Calculated properties

* Be1 Cu1 O2 [P42/mmc, no. 131], double counting: following, bands: r2scan, kelvin: 600: r2SCAN+DMFT at 600 K, paramagnetic largest persistent on-site moment along one axis in the paramagnetic DMFT solution 0.84 Bohr magnetons, largest unscreened (instantaneous) local moment along one axis within DMFT 0.94 Bohr magnetons
* La10ThCoNiSb11 [P1], double counting: fixed, bands: r2scan, kelvin: 600: r2SCAN+DMFT at 600 K with a fixed double counting, paramagnetic largest persistent on-site moment along one axis in the paramagnetic DMFT solution 0.79 Bohr magnetons, largest unscreened (instantaneous) local moment along one axis within DMFT 1.49 Bohr magnetons
* HoCr2O5 [P21/c], double counting: fixed, kelvin: 600: PBEsol+DMFT at 600 K with a fixed double counting, paramagnetic (remark: 4f moments left out) largest persistent on-site moment along one axis in the paramagnetic DMFT solution 2.70 Bohr magnetons, largest unscreened (instantaneous) local moment along one axis within DMFT 2.96 Bohr magnetons
* molybdenum sesquioxide [Ia-3, no. 206], double counting: following, bands: r2scan, kelvin: 600: r2SCAN+DMFT at 600 K, paramagnetic largest persistent on-site moment along one axis in the paramagnetic DMFT solution 2.71 Bohr magnetons, largest unscreened (instantaneous) local moment along one axis within DMFT 2.88 Bohr magnetons
* CuAl2O4 [I41/amd], double counting: following, bands: r2scan, kelvin: 600: r2SCAN+DMFT at 600 K, paramagnetic largest persistent on-site moment along one axis in the paramagnetic DMFT solution 0.90 Bohr magnetons
* Ag1 La2 O4 [P21/c, no. 14], double counting: following, bands: r2scan, kelvin: 600: r2SCAN+DMFT at 600 K, paramagnetic largest persistent on-site moment along one axis in the paramagnetic DMFT solution 0.42 Bohr magnetons, largest unscreened (instantaneous) local moment along one axis within DMFT 0.69 Bohr magnetons
* Ge1 O6 V2 [P42/mnm, no. 136], u: 5.0, double counting: following, bands: r2scan, kelvin: 600: r2SCAN+DMFT at 600 K with U = 5 eV, paramagnetic largest persistent on-site moment along one axis in the paramagnetic DMFT solution 0.97 Bohr magnetons, largest unscreened (instantaneous) local moment along one axis within DMFT 1.52 Bohr magnetons
* Mo2 Ni1 O6 [Pbcn, no. 60], double counting: following, bands: r2scan, kelvin: 600: r2SCAN+DMFT at 600 K, paramagnetic largest persistent on-site moment along one axis in the paramagnetic DMFT solution 1.83 Bohr magnetons, largest unscreened (instantaneous) local moment along one axis within DMFT 1.89 Bohr magnetons